Computed values

Compound  System  Functional  Remark  Result
isolated neutral Lu–Hg atom pair  pair energy minus the sum of the isolated-atom energies, lowest state found  scalar-relativistic r2SCAN  not checked against measurements  E_int at R = 1 Å 306.8 eV; E_int at R = 1.1 Å 192.9 eV; E_int at R = 1.2 Å 124.0 eV; E_int at R = 1.3 Å 81.11 eV; E_int at R = 1.4 Å 53.75 eV; E_int at R = 1.5 Å 35.99 eV
an isolated pair of neutral Os and Ir atoms  lowest electronic state found, relative to the separate atoms  scalar-relativistic LDA  not checked against measurements; lacks spin-orbit coupling, which matters here  E_int at R = 1.8 Å -3.201 eV; E_int at R = 2 Å -5.916 eV